ordered In₀.₅Al₀.₅N (space group Pmc2₁) | PBE (remark: without LO-TO splitting) | highest optical phonon frequency at Γ 693 1/cm
niobium oxide arsenate (space group P4/nmm) | MACE-MPA-0 (machine-learned potential) (remark: without LO-TO splitting) | highest optical phonon frequency at Γ 957 1/cm
CoNiAl₂ (space group P4/mmm), -1.2% biaxial strain in the (100) plane | PBEsol (remark: without LO-TO splitting) | highest optical phonon frequency at Γ 397 1/cm
TaSn (space group P6₃/mmc) | rev-vdW-DF2 (remark: without LO-TO splitting) | highest optical phonon frequency at Γ 223 1/cm